{"compound": "In4GaPAs4", "space_group": "Imm2", "method": "DFT-PBEsol", "lowest zone-center optical phonon frequency (negative if imaginary) [cm-1]": 44.39}
{"compound": "Ce₂SnO", "space_group": "P4/nmm, #129", "method": "SevenNet-0 (machine-learned potential)", "lowest zone-center optical phonon frequency (negative if imaginary) [cm-1]": 39.04}
{"compound": "VRhAuZn", "space_group": "I4̄m2, #119", "method": "PET-OMat-S (machine-learned potential)", "lowest zone-center optical phonon frequency (negative if imaginary) [cm-1]": 101.4}
{"compound": "Na₂SnH₅F", "space_group": "I4mm, #107", "method": "SevenNet-0 (machine-learned potential)", "remark": "doubtful: it relaxed to a cell whose proportions differ from the given one's by over 8%", "lowest zone-center optical phonon frequency (negative if imaginary) [cm-1]": 48.10}
{"compound": "TaNiGa", "space_group": "Cmcm, #63", "method": "SevenNet-l3i5 (machine-learned potential)", "lowest zone-center optical phonon frequency (negative if imaginary) [cm-1]": 60.62}
{"compound": "NbMo3", "space_group": "Immm", "method": "MACE-MPA-0 (machine-learned potential)", "lowest zone-center optical phonon frequency (negative if imaginary) [cm-1]": 166.5}
{"compound": "Fe2InSi", "space_group": "P4/mmm", "method": "MACE-MPA-0 (machine-learned potential)", "lowest zone-center optical phonon frequency (negative if imaginary) [cm-1]": 85.95}
{"compound": "Zr2AuZn3", "space_group": "R-3m", "method": "PET-OMat-S (machine-learned potential)", "lowest zone-center optical phonon frequency (negative if imaginary) [cm-1]": 54.22}
{"compound": "Au₂CdSiS₄", "space_group": "I4̄2m, #121", "method": "DFT-PBEsol", "lowest zone-center optical phonon frequency (negative if imaginary) [cm-1]": -36.47}
{"compound": "Ba₄Si₂N₄Br₂ICl", "space_group": "P1, #1", "method": "MACE-MPA-0 (machine-learned potential)", "lowest zone-center optical phonon frequency (negative if imaginary) [cm-1]": 40.31}
{"compound": "NbCo2Al3", "space_group": "P4/mmm", "method": "SevenNet-0 (machine-learned potential)", "lowest zone-center optical phonon frequency (negative if imaginary) [cm-1]": 89.73}
{"compound": "MgNi2Al", "space_group": "P63/mmc", "method": "vdW-DF-cx", "lowest zone-center optical phonon frequency (negative if imaginary) [cm-1]": 109.2}
{"compound": "BaSrPCl", "space_group": "R3m, #160", "method": "optB88-vdW", "lowest zone-center optical phonon frequency (negative if imaginary) [cm-1]": 89.65}
{"compound": "V₂Co₃NiSi₆", "space_group": "R3m, #160", "method": "MACE-MPA-0 (machine-learned potential)", "lowest zone-center optical phonon frequency (negative if imaginary) [cm-1]": 64.76}
{"compound": "IrCu₃Al₄", "space_group": "Cmmm, #65", "method": "MACE-MPA-0 (machine-learned potential)", "lowest zone-center optical phonon frequency (negative if imaginary) [cm-1]": 86.75}
{"compound": "MnZrF6", "space_group": "R-3", "method": "PBEsol+U", "remark": "doubtful: it relaxed to a cell whose proportions differ from the given one's by over 8%", "lowest zone-center optical phonon frequency (negative if imaginary) [cm-1]": 109.1}